Computed values

Crystal & Case & Method & Remark & Result \\
\hline
amorphous Al2O3 with 7.2 F per nm² & O atom (bonded to O and Al of the surface) of adsorbed atomic O, coverage 0.90 per nm² & r2SCAN ΔSCF on r2SCAN+rVV10 geometries & its lab check passed, but had no case like this; one small patch, and a learned potential made the glass; the surface is metastable, as it has a lower form; a bond of the surface opens; less sure, as electrons probably drifted into a level that the hole pulls down & O 1s XPS binding energy referred to the vacuum level of the surface before adsorption and calibrated to a single measured peak 538.75 eV; O 1s chemical shift referenced to the substrate's own O 1s line 1.03 eV; final-state contribution to the O 1s core-level shift relative to the substrate peak 0.24 eV \\
($\bar{1}$11)-oriented monoclinic HfO$_{2}$ after surface hydroxylation (2.3 × 10¹⁴ terminal and 2.3 × 10¹⁴ bridging OH groups/cm²) & O atom (bonded to C, and to Hf of the surface; O-C 1.17 Å, O-surface Hf 2.52 Å; one of 2 alike) of intact adsorbed Mo(CO)6, coverage = 0.76/nm2 & PBEsol ΔSCF on r2SCAN+rVV10 geometries & its lab check passed, but had no case like this; a bond of the surface opens & O 1s XPS binding energy referred to the vacuum level of the surface before adsorption and calibrated to a single measured peak 538.17 eV; O 1s chemical shift referenced to the substrate's own O 1s line 2.83 eV \\
α-cristobalite SiO$_{2}$(101) slab with single (Q3) silanols at a coverage of 4.9 nm⁻² & O atom (in a molecule with no bond to the surface; bonded to C; accepting 2 H bonds from O) of intact adsorbed butanal, coverage = 0.61/nm2 & r2SCAN ΔSCF on r2SCAN+rVV10 geometries & its lab check passed, but had no case like this; at best metastable, as a reacted form is lower & O 1s XPS binding energy referred to the vacuum level of the surface before adsorption and calibrated to a single measured peak 538.74 eV; O 1s chemical shift referenced to the substrate's own O 1s line 0.76 eV; O 1s XPS shift due to initial-state effects, measured from the substrate's own peak 0.79 eV; final-state contribution to the O 1s core-level shift relative to the substrate peak -0.03 eV \\
4H-SiC(0001) surface whose top silicon atoms each carry one chemisorbed OH & surface O atom (bonded to H and Si, and to O of the adsorbate; donating an H bond to O; level with the adsorbate-free surface's top heavy atom) beside adsorbed atomic O, coverage = 1.02/nm2 & HSE06 ΔSCF on r2SCAN+rVV10 geometries & an idealized termination; at best metastable, as a reacted form is lower; less sure, as electrons probably drifted into a level that the hole pulls down & O 1s XPS binding energy referred to the vacuum level of the surface before adsorption and calibrated to a single measured peak 539.40 eV \\
(110) surface of molybdenum with a 2×1 superstructure of oxygen in threefold hollows at half-monolayer coverage & surface O atom (bonded to 3 Mo, and to Zr of the adsorbate; 0.1 Å above the adsorbate-free surface's top heavy atom; one of 2 alike) beside intact adsorbed ZrCp(NMe2)3, coverage = 0.89/nm2 & RPBE ΔSCF on r2SCAN+rVV10 geometries & its lab check passed, but had no case like this; at best metastable, as a reacted form is lower & E$_{B}$(O 1s) (E$_{F}$ = 0, calibrated to one experimental line) 530.68 eV \\
bare, unpassivated amorphous InGaZnO$_{4}$ & surface O atom (bonded to O and 2 Ga; 2.4 Å below the adsorbate-free surface's top heavy atom; one of 2 alike) beside reacted XeF2 (split into Xe (on Zn) and 2 × F (on Ga)), coverage = 0.86/nm2 & r2SCAN ΔSCF on r2SCAN+rVV10 geometries & its lab check passed, but had no case like this; one small patch, and a learned potential made the glass; other products may be lower; less sure, as electrons probably drifted into a level that the hole pulls down & O 1s XPS binding energy referred to the vacuum level of the surface before adsorption and calibrated to a single measured peak 538.26 eV; O 1s chemical shift referenced to the substrate's own O 1s line 2.23 eV; final-state contribution to the O 1s core-level shift relative to the substrate peak 0.30 eV \\
OH-terminated m-ZrO$_{2}$($\bar{1}$11) (4.5 bridging OH nm⁻²) & surface O atom (bonded to H and Zr, and to Si of the adsorbate; 0.9 Å above the adsorbate-free surface's top heavy atom) beside reacted SiHCl3 (split into Cl2HSi (on O and Zr) and Cl (on Zr)), coverage = 0.75/nm2 & PBEsol ΔSCF on r2SCAN+rVV10 geometries & its lab check passed, but had no case like this; other products may be lower & O 1s XPS binding energy referred to the vacuum level of the surface before adsorption and calibrated to a single measured peak 537.27 eV; O 1s chemical shift referenced to the substrate's own O 1s line 2.44 eV \\
bare MgO(100) surface & O atom (bonded to Mo, and to Mg of the surface; O-Mo 1.72 Å, O-surface Mg 2.13 Å) of intact adsorbed MoO2Cl2, coverage = 0.71/nm2 & r2SCAN ΔSCF on r2SCAN+rVV10 geometries & its lab check passed, but had no case like this; a bond of the surface opens; less sure, as electrons probably drifted into a level that the hole pulls down & O 1s XPS binding energy referred to the vacuum level of the surface before adsorption and calibrated to a single measured peak 535.30 eV; O 1s chemical shift referenced to the substrate's own O 1s line 1.43 eV; final-state contribution to the O 1s core-level shift relative to the substrate peak -1.02 eV \\